Calculated properties

[HSE06 on r2SCAN+rVV10 geometries] Nb in place of Ga at the 180° domain wall on (10-10) in wurtzite GaN, the zigzag inversion boundary IDB*, charge +2, one defect per 99 Å² of wall (remark: not checked against measurements; uncorrected for its images' field, which can attract the wall): defect–domain-wall binding energy (positive = attractive) = 0.202 eV, absolute domain-to-domain energy difference of the defect = 0.000 eV
[LDA on r2SCAN+rVV10 geometries] H in place of O at the 180° domain wall on (100) in polar orthorhombic (Pca21) HfO2, with the tetragonal pattern reversed and the polar layers in register, charge +1, defect at (0.25, 0.75, 0.25) of the non-polar parent's cell, 3-fold O site, one defect per 51 Å² of wall (remark: not checked against measurements; the wall slides freely from some places; uncorrected for its images' field, which can attract the wall): defect–domain-wall binding energy (positive = attractive) = 0.384 eV
[HSE06 on r2SCAN+rVV10 geometries] Zr in place of Hf at the 180° domain wall on (010) in polar orthorhombic (Pca21) HfO2, with the tetragonal pattern reversed and the polar layers in register, which is locally Pbca, charge 0, defect at (0, 0, 0) of the non-polar parent's cell, one defect per 53 Å² of wall (remark: not checked against measurements): defect–domain-wall binding energy (positive = attractive) = 0.000 eV, absolute domain-to-domain energy difference of the defect = 0.001 eV
[LDA on r2SCAN+rVV10 geometries] Mg replacing Al at the 180° (21-30) DW in wurtzite-phase AlN, IDB* wall with kinks 2½ cells apart that move as it steps, under +2% biaxial strain transverse to the polar axis, one defect of charge -1 per 82 Å² of wall (remark: not checked against measurements; uncorrected for its images' field, which can attract the wall): defect–domain-wall binding energy (positive = attractive) = 0.107 eV, absolute domain-to-domain energy difference of the defect = 0.001 eV
[r2SCAN on r2SCAN+rVV10 geometries] O vacancy at the 180° domain wall on (010) in polar orthorhombic (Pca2₁) Hf0.5Zr0.5O2, with the tetragonal pattern reversed and the polar layers in register, which is locally Pbca, cations ordered in planes that alternate along c, at +1% biaxial strain across the polar axis, charge 0, defect at (0.25, 0.75, 0.25) of the non-polar parent's cell, 3-fold O site, one defect per 53 Å² of wall (remark: not checked against measurements): defect–domain-wall binding energy (positive = attractive) = 0.011 eV, absolute domain-to-domain energy difference of the defect = 0.000 eV
[r2SCAN+rVV10] Er in place of Al at the 180° domain wall on (10-10) in wurtzite AlN, the zigzag inversion boundary IDB*, charge 0, one defect per 93 Å² of wall (remark: not checked against measurements): defect–domain-wall binding energy (positive = attractive) = 0.032 eV, absolute domain-to-domain energy difference of the defect = 0.000 eV
[r2SCAN on r2SCAN+rVV10 geometries] La in place of Al at the 180° domain wall on (11-20) in wurtzite AlN, the armchair inversion boundary, charge 0, one defect per 107 Å² of wall (remark: not checked against measurements; a deeper place may be missing): defect–domain-wall binding energy (positive = attractive) = 0.052 eV
[PBEsol on r2SCAN+rVV10 geometries] a vacancy of Al at the 180° domain wall on (21-30) in wurtzite AlN, an IDB* with a kink every 2½ cells, whose step moves those kinks, charge -3, one defect per 82 Å² of wall (remark: not checked against measurements; uncorrected for its images' field, which can attract the wall): defect–domain-wall binding energy (positive = attractive) = 0.602 eV, absolute domain-to-domain energy difference of the defect = 0.000 eV
[r2SCAN+rVV10] a vacancy of O at the 180° domain wall on (010) in polar orthorhombic (Pca21) HfO2, with the tetragonal pattern reversed and the polar layers in register, which is locally Pbca, charge +1, defect at (0.25, 0.75, 0.25) of the non-polar parent's cell, 3-fold O site, one defect per 53 Å² of wall (remark: not checked against measurements; uncorrected for its images' field, which can attract the wall): defect–domain-wall binding energy (positive = attractive) = 0.000 eV, absolute domain-to-domain energy difference of the defect = 0.001 eV
[PBEsol on r2SCAN+rVV10 geometries] substitutional cerium at the Zr site in the 180° polarization domain wall lying on (010) in Pca2_1 ZrO2, no sign change of the tetragonal X2⁻ mode, polar layers in register, net charge 0, defect at fractional position (0, 0, 0) of the nonpolar parent, wall area 54 Å² per defect (remark: not checked against measurements): defect–domain-wall binding energy (positive = attractive) = 0.281 eV, absolute domain-to-domain energy difference of the defect = 0.001 eV
[r2SCAN on r2SCAN+rVV10 geometries] Ti in place of Hf at the 180° domain wall on (100) in polar orthorhombic (Pca21) HfO2, with the tetragonal pattern kept and the polar layers in register, charge 0, defect at (0, 0, 0) of the non-polar parent's cell, one defect per 51 Å² of wall (remark: not checked against measurements; the fixed cell favours places midway through a step): defect–domain-wall binding energy (positive = attractive) = 0.111 eV
[r2SCAN+rVV10] substitutional Y on the Hf site with a paired O vacancy at the 180° domain boundary on the (100) plane in polar Pca2₁ HfO2, with tetragonal displacements continuing across the wall and no slip of the polar layers, defect associate of charge +1 occupying (0.5, 0, 0.5) and (0.25, -0.25, 0.25) in reduced coordinates of the nonpolar parent, 3-fold coordinated oxygen site, 51 Å² of wall per associate (remark: not checked against measurements; the wall slides freely from some places; the fixed cell favours places midway through a step; uncorrected for its images' field, which can attract the wall): defect–domain-wall binding energy (positive = attractive) = 0.586 eV
[LDA on r2SCAN+rVV10 geometries] Y_Al–O_N complex at the 180° domain wall lying in the (11-20) plane of wurtzite AlN, inversion boundary with armchair geometry, one defect of charge +1 per 107 Å² of boundary, on sites (0.333, 0.667, 0) and (-0.333, 0.333, 0) of the nonpolar prototype cell (remark: not checked against measurements; uncorrected for its images' field, which can attract the wall): defect–domain-wall binding energy (positive = attractive) = 0.145 eV, absolute domain-to-domain energy difference of the defect = 0.000 eV
[HSE06 on r2SCAN+rVV10 geometries] substitutional nitrogen at the O site in the 180° polarization domain wall lying on (100) in Pca2_1 ZrO2, with the tetragonal pattern reversed and the polar layers in register, charge -1, defect at (0.25, 0.75, 0.25) of the non-polar parent's cell, 3-fold O site, one defect per 51 Å² of wall (remark: not checked against measurements; the wall slides freely from some places; uncorrected for its images' field, which can attract the wall): defect–domain-wall binding energy (positive = attractive) = 0.031 eV
[LDA on r2SCAN+rVV10 geometries] Cd in place of Al at the 180° domain wall on (10-10) in wurtzite AlN, the zigzag inversion boundary IDB*, charge -1, one defect per 93 Å² of wall (remark: not checked against measurements; uncorrected for its images' field, which can attract the wall): defect–domain-wall binding energy (positive = attractive) = 0.038 eV, absolute domain-to-domain energy difference of the defect = 0.000 eV
[r2SCAN+rVV10] substitutional yttrium at the Zr site in the 180° polarization domain wall lying on (100) in Pca2_1 ZrO2, with the tetragonal pattern reversed and the polar layers in register, charge -1, defect at (0, 0, 0) of the non-polar parent's cell, one defect per 51 Å² of wall (remark: not checked against measurements; uncorrected for its images' field, which can attract the wall): defect–domain-wall binding energy (positive = attractive) = 0.096 eV, absolute domain-to-domain energy difference of the defect = 0.001 eV
[LDA on r2SCAN+rVV10 geometries] Si_Hf at the head-to-tail 90° (011) DW in o-HfO2 (Pca21), twin variants related by b↔c under (a,c,b), charge q = 0, defect site (0.5, 0.5, 0) referred to the nonpolar parent cell, one defect for every 74 Å² of wall (remark: not checked against measurements; the wall slides freely from some places): defect–domain-wall binding energy (positive = attractive) = 0.709 eV
[r2SCAN+rVV10] Ba in place of Al at the 180° domain wall on (10-10) in wurtzite AlN, the zigzag inversion boundary IDB*, charge -1, one defect per 93 Å² of wall (remark: not checked against measurements; a deeper place may be missing; uncorrected for its images' field, which can attract the wall): defect–domain-wall binding energy (positive = attractive) = 0.117 eV
[r2SCAN on r2SCAN+rVV10 geometries] wurtzite AlN with a pair of Sc atoms on Al sites at the 180° domain wall on (21-30), IDB* inversion domain boundary, kinks every 2½ unit cells, wall step by motion of these kinks, defect charge 0, positions (0.333, 0.667, 0) and (-0.333, 0.333, 0.5) in units of the nonpolar parent's lattice vectors, 1 defect per 82 Å² of wall (remark: not checked against measurements): defect–domain-wall binding energy (positive = attractive) = 0.004 eV, absolute domain-to-domain energy difference of the defect = 0.000 eV
[r2SCAN on r2SCAN+rVV10 geometries] Hf in place of Al at the 180° domain wall on (10-10) in wurtzite AlN, the zigzag inversion boundary IDB*, charge +1, one defect per 185 Å² of wall (remark: not checked against measurements; uncorrected for its images' field, which can attract the wall): defect–domain-wall binding energy (positive = attractive) = 0.019 eV, absolute domain-to-domain energy difference of the defect = 0.000 eV
[LDA on r2SCAN+rVV10 geometries] Mg in place of Al paired with Hf in place of Al at the 180° domain wall on (11-20) in wurtzite AlN, the armchair inversion boundary, charge 0, defect at (0.333, 0.667, 0) and (-0.667, -0.333, 0) of the non-polar parent's cell, one defect per 107 Å² of wall (remark: not checked against measurements): defect–domain-wall binding energy (positive = attractive) = 0.005 eV, absolute domain-to-domain energy difference of the defect = 0.000 eV
[r2SCAN on r2SCAN+rVV10 geometries] substitutional tantalum at the Hf site in the 180° polarization domain wall lying on (010) in Pca2_1 Hf0.5Zr0.5O2, tetragonal motif maintained, polar layers lined up, layer-by-layer cation alternation along the c axis, +1 charge state, defect at x = 0, y = 0, z = 0 of the nonpolar parent cell, 1 defect per 53 Å² of domain wall (remark: not checked against measurements; uncorrected for its images' field, which can attract the wall): defect–domain-wall binding energy (positive = attractive) = 0.198 eV, absolute domain-to-domain energy difference of the defect = 0.001 eV
[r2SCAN on r2SCAN+rVV10 geometries] Ta in place of Hf paired with N in place of O at the 180° domain wall on (010) in polar orthorhombic (Pca21) HfO2, with tetragonal displacements continuing across the wall and no slip of the polar layers, defect associate of charge 0 occupying (0, 0, 0) and (0.25, -0.25, 0.25) in reduced coordinates of the nonpolar parent, 3-fold coordinated oxygen site, 53 Å² of wall per associate (remark: not checked against measurements): defect–domain-wall binding energy (positive = attractive) = 0.102 eV, absolute domain-to-domain energy difference of the defect = 0.476 eV
[r2SCAN+rVV10] O replacing N at the 180° (21-30) DW in wurtzite-phase AlN, IDB* wall with kinks 2½ cells apart that move as it steps, under +2% biaxial strain transverse to the polar axis, one defect of charge +1 per 82 Å² of wall (remark: not checked against measurements; uncorrected for its images' field, which can attract the wall): defect–domain-wall binding energy (positive = attractive) = 0.121 eV, absolute domain-to-domain energy difference of the defect = 0.000 eV